DFT results

* Pd at the coincidence interface of Mo(110) with N-terminated TiN(111), one solute atom per 0.98 nm², matched at 14:13 surface cells, rotated by 0.8°, TiN strained by 0.2% and -2.7%: r2SCAN (remark: this method missed its lab check; an idealized interface, with no sites tried inside the TiN; the fracture surfaces are metastable) change in ideal work of separation per segregant atom, Rice-Wang thermodynamic model, segregant on the Mo fracture surface (negative if embrittling) -1.15 eV, Δ(2γ_int), solute on the Mo fracture surface -0.19 J m-2
* Mg on Si sites at the (211) twin boundary in C11b WSi2, solute coverage of one atom per 0.85 nm²: r2SCAN (remark: not checked against measurements) change in Griffith work of interfacial separation per solute atom (Rice-Wang, negative if embrittling), solute at the energetically preferred site on either fracture surface 0.72 eV, change in ideal work of separation per area, solute in its most stable free-surface site on either side 0.13 J m-2, solute segregation energy to the free surface of WSi2, substitutional bulk reference, most favourable site on either fracture surface (negative favours segregation) -0.48 eV